Calculated properties

With transition-state theory on RPBE with r2SCAN+rVV10's prefactor, we obtain for an Y adatom on Pt(100) (remark: the same calculation in r2SCAN+rVV10 missed its lab check on barriers; the prefactor is assumed, and may be tenfold off) a rate per path of the adatom exchange mechanism with a surface-layer atom at 25 °C of 4.6 s⁻¹, a rate per path of the adatom exchange mechanism with a surface-layer atom at 100 °C of 1000 s⁻¹, a rate per path of the adatom exchange mechanism with a surface-layer atom at 250 °C of 510000 s⁻¹ and a rate per path of the adatom exchange mechanism with a surface-layer atom at 400 °C of 1.6e+07 s⁻¹.
Calculations on a Pt adatom on Ir(100) with transition-state theory on r2SCAN+rVV10 (remark: this method missed its lab check on barriers; the prefactor is assumed, and may be tenfold off) yield a rate per path of the adatom exchange mechanism with a surface-layer atom at 25 °C of 3.9e-06 s⁻¹, a rate per path of the adatom exchange mechanism with a surface-layer atom at 100 °C of 0.014 s⁻¹, a rate per path of the adatom exchange mechanism with a surface-layer atom at 250 °C of 160 s⁻¹ and a rate per path of the adatom exchange mechanism with a surface-layer atom at 400 °C of 29000 s⁻¹.
With transition-state theory on RPBE with r2SCAN+rVV10's prefactor, we obtain for a Cr adatom on Rh(100) (remark: the same calculation in r2SCAN+rVV10 missed its lab check on barriers; may be too low, as the atom has already sunk at this saddle; functionals disagree on its spin; the prefactor is assumed, and may be tenfold off) a rate per path of the adatom exchange mechanism with a surface-layer atom at 25 °C of 0.48 s⁻¹, a rate per path of the adatom exchange mechanism with a surface-layer atom at 100 °C of 190 s⁻¹, a rate per path of the adatom exchange mechanism with a surface-layer atom at 250 °C of 170000 s⁻¹ and a rate per path of the adatom exchange mechanism with a surface-layer atom at 400 °C of 7.2e+06 s⁻¹.
Calculations on a single Co adatom on Ru(0001) with 0.25 ML Ge substituted into the top layer with transition-state theory on RPBE with PBEsol's prefactor (remark: not checked against measurements; the added element's arrangement is assumed; the prefactor is assumed, and may be tenfold off) yield a rate per path of the adatom exchange mechanism with a surface-layer atom at 25 °C of 61 s⁻¹, a rate per path of the adatom exchange mechanism with a surface-layer atom at 100 °C of 8800 s⁻¹, a rate per path of the adatom exchange mechanism with a surface-layer atom at 250 °C of 2.5e+06 s⁻¹ and a rate per path of the adatom exchange mechanism with a surface-layer atom at 400 °C of 5.9e+07 s⁻¹.
With transition-state theory on r2SCAN+rVV10, we obtain for a single W adatom on Mo(110) with Pt in a quarter of its top layer (remark: not checked against measurements; the added element's arrangement is assumed; the prefactor is assumed, and may be tenfold off) a rate per path of the adatom exchange mechanism with a surface-layer atom at 25 °C of 5.7e-08 s⁻¹, a rate per path of the adatom exchange mechanism with a surface-layer atom at 100 °C of 0.00049 s⁻¹, a rate per path of the adatom exchange mechanism with a surface-layer atom at 250 °C of 15 s⁻¹ and a rate per path of the adatom exchange mechanism with a surface-layer atom at 400 °C of 4600 s⁻¹.
With transition-state theory on PBEsol with r2SCAN+rVV10's prefactor, we obtain for a Zn adatom on Au(100) (remark: the same calculation in r2SCAN+rVV10 missed its lab check on barriers; the prefactor is assumed, and may be tenfold off) a rate per path of the adatom exchange mechanism with a surface-layer atom at 25 °C of 1.4e+07 s⁻¹, a rate per path of the adatom exchange mechanism with a surface-layer atom at 100 °C of 1.9e+08 s⁻¹, a rate per path of the adatom exchange mechanism with a surface-layer atom at 250 °C of 3.6e+09 s⁻¹ and a rate per path of the adatom exchange mechanism with a surface-layer atom at 400 °C of 1.8e+10 s⁻¹.
With transition-state theory on RPBE with r2SCAN+rVV10's prefactor, we obtain for a Hf adatom on Al(100) (remark: the same calculation in r2SCAN+rVV10 missed its lab check on barriers; the prefactor is assumed, and may be tenfold off) a rate per path of the adatom exchange mechanism with a surface-layer atom at 25 °C of 8.6e+09 s⁻¹, a rate per path of the adatom exchange mechanism with a surface-layer atom at 100 °C of 2.7e+10 s⁻¹ and a rate per path of the adatom exchange mechanism with a surface-layer atom at 250 °C of 9.9e+10 s⁻¹.
With transition-state theory on r2SCAN+rVV10, we obtain for a single Co adatom on Ta(110) with 0.25 ML Zn substituted into the top layer (remark: not checked against measurements; functionals disagree on its spin; the added element's arrangement is assumed; the prefactor is assumed, and may be tenfold off) a rate per path of the adatom exchange mechanism with a surface-layer atom at 25 °C of 0.0027 s⁻¹, a rate per path of the adatom exchange mechanism with a surface-layer atom at 100 °C of 3.2 s⁻¹, a rate per path of the adatom exchange mechanism with a surface-layer atom at 250 °C of 10000 s⁻¹ and a rate per path of the adatom exchange mechanism with a surface-layer atom at 400 °C of 920000 s⁻¹.
With transition-state theory on RPBE with r2SCAN+rVV10's prefactor, we obtain for a Si adatom on Cu(110) (remark: the same calculation in r2SCAN+rVV10 missed its lab check on barriers; the prefactor is assumed, and may be tenfold off) a rate per path of the adatom exchange mechanism with a surface-layer atom at 25 °C of 8.3e+07 s⁻¹, a rate per path of the adatom exchange mechanism with a surface-layer atom at 100 °C of 7.4e+08 s⁻¹, a rate per path of the adatom exchange mechanism with a surface-layer atom at 250 °C of 8.9e+09 s⁻¹ and a rate per path of the adatom exchange mechanism with a surface-layer atom at 400 °C of 3.5e+10 s⁻¹.
With transition-state theory on PBEsol, we obtain for a single Zn adatom on Pd(100) (remark: the same calculation in r2SCAN+rVV10 missed its lab check on barriers; the prefactor is assumed, and may be tenfold off) a rate per path of the adatom exchange mechanism with a surface-layer atom at 25 °C of 0.00012 s⁻¹, a rate per path of the adatom exchange mechanism with a surface-layer atom at 100 °C of 0.26 s⁻¹, a rate per path of the adatom exchange mechanism with a surface-layer atom at 250 °C of 1600 s⁻¹ and a rate per path of the adatom exchange mechanism with a surface-layer atom at 400 °C of 210000 s⁻¹.
Calculations on a single Hf adatom on W(211) with transition-state theory on PBEsol (remark: the same calculation in r2SCAN+rVV10 missed its lab check on barriers; the prefactor is assumed, and may be tenfold off) yield a rate per path of the adatom exchange mechanism with a surface-layer atom at 25 °C of 1.1e-25 s⁻¹, a rate per path of the adatom exchange mechanism with a surface-layer atom at 100 °C of 3.3e-18 s⁻¹, a rate per path of the adatom exchange mechanism with a surface-layer atom at 250 °C of 1.1e-09 s⁻¹ and a rate per path of the adatom exchange mechanism with a surface-layer atom at 400 °C of 6.1e-05 s⁻¹.